With LDA+U, we obtain for GdOF (P4/nmm, No. 129) a net magnetic moment μ of 2.3 μB/atom. Calculations on CsHS (P21/m, No. 11) with DFT (PBEsol) yield an average volume per atom of 29 Å³ per atom. With MGGAC, we obtain for HfZrTi2S8 (P3m1) a hole effective mass mh* harmonically averaged over directions of 0.865 m0. With DFT (PBEsol), we obtain for IrPtSi2 (Pmn21, No. 31) a K0 of 222 GPa.